Calculated properties

An Al-on-Zn substitution (site 4 of 7) in Zn7S4Se3 (Cm, no. 8) (site fraction 1/14) was studied in hybrid DFT (HSE06), where its theoretical widest gap near the Fermi level equals 2.670 eV and its theoretical gap between filled and empty levels equals 0.000 eV.